DFT results

gaseous YCl3(NMe3) (name: trichloro(trimethylamine)yttrium) was studied in ωB97M-V//ωB97X-D3(BJ), where its Cl 3p AO contribution to the ionized MO (vertical ionization) equals 99 % and its hole-orbital RMS radius (vertical ionisation) equals 2.7 Å.